DFT results

Calculations on the third intermediate in the aqueous cleavage of the Si-O bond of SiF3-OB(OH)2 (a cluster model of borosilicate glass) by HF2⁻ (3 further explicit waters, etchant at 1 mol/L, associative path; at this point: adduct) with B3LYP-D4/C-PCM yield a Si–O distance to the leaving group of 1.976 Å.
Calculations on the first intermediate in the aqueous cleavage of the Si-O bond of Si(OSiH3)3-OH (a cluster model of SiO2) by HF with HCl (3 further explicit waters, etchant at 1 mol/L, its parts already together, associative path; at this point: adduct) with B3LYP-D4/C-PCM yield a Si–O distance to the leaving group of 1.706 Å, a new Si–F bond length of 1.737 Å and an angle between the newly bound group and the leaving group at the reaction center of 88 degrees.
Calculations on the transition state of the gas-phase reaction Si(OCH3)3(CH2CH2CH3) + cyclo[NHSiH2NHSiH2] → Si(OCH3)2(CH2CH2CH3)(cyclo[NSiH2NHSiH2]) + CH3OH (singlet path; second reactant: a molecular model of a silazane ring of two Si; surface modeled: silicon nitride) with ωB97X-D3(BJ) yield a Si···O separation in the bond undergoing cleavage of 1.95 Å, a Si-O Mayer bond order (breaking bond) of 0.69, a H···N separation in the bond undergoing cleavage of 1.23 Å, a H-N Mayer bond order (breaking bond) of 0.46, a forming Si–N bond length of 1.85 Å and a Mayer bond order of the forming Si-N bond of 0.82.
With B3LYP-D4/C-PCM, we obtain for the transition state of the first step in aqueous-phase Si-O cleavage of the SiO2 model compound Si(OH)3-OSi(OH)3 by HF plus H3O⁺ (3 further explicit waters, etchant at 1 mol/L, its parts already together, associative path; at this point: Si-F forms and 2 H transfers) a Si–O distance to the leaving group of 1.627 Å, an abs(ν_imag) of 200 1/cm, a forming Si–F bond distance of 2.238 Å and an angle between the forming bond and the leaving-group bond of 82 degrees.
With B3LYP-D4/C-PCM, we obtain for the fourth transition state in the aqueous cleavage of the Si-O bond of Si(OSiH3)2F-OSiH3 (a cluster model of SiO2) by F⁻ (3 further explicit waters, etchant at 1 mol/L, associative path; at this point: Si-O breaks) a Si–O distance to the leaving group of 2.284 Å and an abs(ν_imag) of 59 1/cm.
With B3LYP-D4/C-PCM, we obtain for the second transition state in the aqueous cleavage of the Si-O bond of Si(OSiH3)F2-OSiH3 (a cluster model of SiO2) by H2O2 (keeping its O-O bond) (3 further explicit waters, etchant at 1 mol/L, associative path; at this point: Si-O breaks and H transfer) a Si–O distance to the leaving group of 2.291 Å and an abs(ν_imag) of 149 1/cm.
With B3LYP-D4/C-PCM, we obtain for the second intermediate in the aqueous cleavage of the Si-O bond of Si(OH)2-O in the ring Si(OH)2O(SiH2O)3 (a cluster model of SiO2) by water (3 further explicit waters, in pure water, associative path; at this point: adduct) a Si–O distance to the leaving group of 1.689 Å.
With B3LYP-D4/C-PCM, we obtain for the first transition state in the aqueous cleavage of the Si-O bond of Si(OH)3-OSi(OH)3 (a cluster model of SiO2) by water (helped by H2PO4⁻) (3 further explicit waters, etchant at 1 mol/L, associative path; at this point: Si-O forms and H transfer) a Si–O distance to the leaving group of 1.663 Å, an abs(ν_imag) of 492 1/cm, a forming Si–O bond distance of 1.860 Å and an angle between the forming bond and the leaving-group bond of 84 degrees.
Calculations on the first transition state in the aqueous cleavage of the Si-O bond of Si(CH3)3-OSiH3 (a cluster model of a low-k organosilicate) by HF (3 further explicit waters, etchant at 1 mol/L, associative path; at this point: Si-F forms and 2 H transfers) with B3LYP-D4/C-PCM yield a Si–O distance to the leaving group of 1.821 Å, an abs(ν_imag) of 152 1/cm, a forming Si–F bond distance of 2.046 Å and an angle between the forming bond and the leaving-group bond of 171 degrees.
Calculations on the second intermediate in the aqueous cleavage of the Si-O bond of Si(OSiH3)3-OH (a cluster model of SiO2) by NH2OH (by its O) (3 further explicit waters, etchant at 1 mol/L, associative path; at this point: adduct) with B3LYP-D4/C-PCM yield a Si–O distance to the leaving group of 1.888 Å.
Calculations on the first intermediate in the aqueous cleavage of the Si-O bond of Si(OH)3-OH by H2O2 (keeping its O-O bond) (3 further explicit waters, etchant at 1 mol/L, associative path; at this point: adduct) with B3LYP-D4/C-PCM yield a Si–O distance to the leaving group of 1.679 Å.
With B3LYP-D4/C-PCM, we obtain for the second transition state (TS2) in the mechanism by which H2SO4 cleaves the Si–O bond of Si(OH)F2-OSiH3 (a cluster representing SiO2) in water (3 further explicit waters, etchant at 1 mol/L, its parts already together, associative path; at this point: H transfer) a Si–O distance to the leaving group of 1.796 Å and an abs(ν_imag) of 512 1/cm.
With B3LYP-D4/C-PCM, we obtain for the third intermediate in the aqueous cleavage of the Si-O bond of SiF3-OSi(OH)3 (a cluster model of SiO2) by water (helped by NH4⁺) (3 further explicit waters, etchant at 1 mol/L, associative path; at this point: adduct) a Si–O distance to the leaving group of 1.857 Å.
With B3LYP-D4/C-PCM, we obtain for the first transition state in the aqueous cleavage of the Si-O bond of Si(OSiH3)2(OH)-OSiH3 (a cluster model of SiO2) by two HF (3 further explicit waters, etchant at 1 mol/L, its parts already together, associative path; at this point: Si-F forms) a Si–O distance to the leaving group of 1.695 Å, an abs(ν_imag) of 129 1/cm, a forming Si–F bond distance of 2.084 Å and an angle between the forming bond and the leaving-group bond of 176 degrees.
Calculations on the second intermediate in the aqueous cleavage of the Si-O bond of Si(OH)2-O in the ring Si(OH)2O(SiH2O)4 (a cluster model of SiO2) by acid hydrolysis with H3O⁺ (3 further explicit waters, etchant at 1 mol/L, associative path; at this point: adduct) with B3LYP-D4/C-PCM yield a Si–O distance to the leaving group of 1.917 Å.
With B3LYP-D4/C-PCM, we obtain for the second intermediate in the aqueous cleavage of the Si-O bond of Si(OH)3-OH by water (3 further explicit waters, in pure water, associative path; at this point: adduct) a Si–O distance to the leaving group of 1.720 Å.